Formula, Symmetry, System, Theory, Remark, Substitution energy [eV]
cubic CaMg4Y, No. 216, "Mn substituting for Mg (MnMg), 1 in 16", optB88-vdW, doubtful: it includes the strain energy of another functional's geometry, 0.99
cubic Ba2TiSnO6, No. 225, "In substituting for Sn (InSn), 1 in 4", r2SCAN, -, 2.04
orthorhombic CdInAlO4, No. 74, "N substituting for O (NO) (next to 1 Al, 1 Cd and 2 In), 1 in 16", RPBE, doubtful: it includes the strain energy of another functional's geometry, 4.68
rhombohedral In3GaAs4, No. 160, "Pb substituting for Ga (PbGa), 1 in 4", r2SCAN, -, 1.13
InGa2N3, P3m1, "Ge substituting for In (site 1 of 2), 1 in 6", LDA, doubtful, -0.83
tetragonal CdZnS2, No. 115, "Au substituting for Cd (AuCd), under -1.5% of biaxial strain in the (001) plane, 1 in 8", MACE-MPA-0 (machine-learned potential), -, 1.66
Ruddlesden–Popper potassium tetrafluoronickelate(II), -, "Cr substituting for Ni (CrNi), 1 in 4", r2SCAN, doubtful: it includes the strain energy of another functional's geometry, -1.01
chalcopyrite CuInSe2, I-42d, "Al substituting for In, 1 in 8", PBE+D3, doubtful: it includes the strain energy of another functional's geometry, -0.66